First-principles data

At the r2SCAN+SOC level, hexagonal Cu1 Ga1 Hf1 [P-62m] shows a formation energy from the elements of -0.43 eV/atom.

At the TPSS level, ScAgS2O8 [C2/m] (remark: doubtful: it includes the strain energy of another functional's geometry) shows a formation energy from the elements of -1.66 eV/atom.

According to HSE06 hybrid DFT, rhombohedral Ga2 Mg3 O6 [R3m] has a formation energy from the elements of -2.38 eV/atom.

According to r2SCAN meta-GGA, cubic Ba1 Fe1 Lu1 O6 Sr1 [F-43m] has a formation energy from the elements of -2.75 eV/atom.

According to r2SCAN meta-GGA, monoclinic Ru1 Si3 Zr3 [C2/m] has a formation energy from the elements of -0.98 eV/atom.

According to DFT (PBEsol), monoclinic Ge2 S2 Sb2 Te3 [Cm] has a formation energy from the elements of -0.10 eV/atom.

At the rVV10 level, orthorhombic Br1 Cl1 F1 H3 Sn1 [Pnma] shows a formation energy from the elements of -0.39 eV/atom.

According to PET-OMat-S (machine-learned potential), UPt4Au [F-43m] has a formation energy from the elements of -0.59 eV/atom.

At the SevenNet-l3i5 (machine-learned potential) level, post-perovskite magnesium metasilicate shows a formation energy from the elements of -2.55 eV/atom. As measured, MgSiO3 (I) has a formation enthalpy of -1548.9 kJ/mol (298.15 K, HF solution calorimetry).

At the vdW-DF2 level, rhombohedral Mg1 S4 Sn3 [R-3m] shows a formation energy from the elements of -0.81 eV/atom.

At the PET-OMat-S (machine-learned potential) level, hexagonal N1 Nb2 S1 [P6₃/mmc] shows a formation energy from the elements of -0.89 eV/atom.

At the HSE06 hybrid DFT level, hexagonal Bi2 Hf6 Sn1 [P-62m] shows a formation energy from the elements of -0.25 eV/atom.

According to GAM, triclinic C₁₈H₄Br₄N₄S₄ [P-1] (remark: doubtful: it includes the strain energy of another functional's geometry) has a formation energy from the elements of 0.05 eV/atom.

At the SevenNet-0 (machine-learned potential) level, tetragonal Co9 Ni1 Ta2 [P4/mmm] shows a formation energy from the elements of -0.14 eV/atom.

According to DFT-LDA, GeSe3 [P21/m] (remark: doubtful: it includes the strain energy of another functional's geometry) has a formation energy from the elements of -0.05 eV/atom.

According to PET-OMat-S (machine-learned potential), cubic Co1 Ir1 Ta1 Zn1 [F-43m] has a formation energy from the elements of -0.38 eV/atom.

At the HSE06 hybrid DFT level, tetragonal Al4 Cu1 Ta5 [P4/mmm] (remark: doubtful: it includes the strain energy of another functional's geometry) shows a formation energy from the elements of -0.21 eV/atom.

According to MS-PBEl, Zr2GePTe2 [P-4m2] (remark: doubtful: it includes the strain energy of another functional's geometry) has a formation energy from the elements of -0.92 eV/atom.

At the r2SCAN meta-GGA level, tetragonal Co2 Hf1 Sn1 [P4₂/mmc] (remark: doubtful: it includes the strain energy of another functional's geometry) shows a formation energy from the elements of -0.22 eV/atom.

According to DFT (PBEsol), BaNbP2O8 [P-3m1] has a formation energy from the elements of -2.66 eV/atom.

At the HSE06+D3(BJ) level, monoclinic Br8 C10 [P2₁/c] (remark: doubtful: it includes the strain energy of another functional's geometry) shows a formation energy from the elements of 0.14 eV/atom.

At the SOGGA level, tetragonal Ba1 Ca1 Fe1 O6 Sr1 [P4₂/mmc] (remark: doubtful: it includes the strain energy of another functional's geometry) shows a formation energy from the elements of -2.18 eV/atom.

According to DFT (PBEsol), cubic In1 Li2 Pr1 [Fm-3m] has a formation energy from the elements of -0.23 eV/atom.

According to AM05, 1T-palladium diselenide (remark: doubtful: it includes the strain energy of another functional's geometry) has a formation energy from the elements of -0.29 eV/atom.

At the r2SCAN meta-GGA level, tetragonal Al2 Fe3 Ti1 [P4/mmm] (remark: doubtful) shows a formation energy from the elements of -0.22 eV/atom.

At the DFT (PBEsol) level, rhombohedral Al4 Cu1 Ni2 [R-3m] shows a formation energy from the elements of -0.48 eV/atom.

According to WC, Ag5FBr4 [I4/mmm] has a formation energy from the elements of -0.54 eV/atom.

At the DFT (PBEsol) level, hexagonal Au1 Cd1 La2 Si2 [P-6m2] shows a formation energy from the elements of -0.69 eV/atom.

At the RPA@r2SCAN level, trigonal Ag2 Al4 Cu1 Ir1 [P3m1] shows a formation energy from the elements of -0.27 eV/atom.

At the DFT (PBEsol) level, TiMnCoPt [Pmmm] shows a formation energy from the elements of -0.48 eV/atom.

At the DFT (PBEsol) level, Hf2TiCrN4 [Imma] shows a formation energy from the elements of -1.58 eV/atom.

According to DFT (PBEsol), tetragonal Cu1 Fe1 Rh1 [P4/nmm] has a formation energy from the elements of 0.08 eV/atom.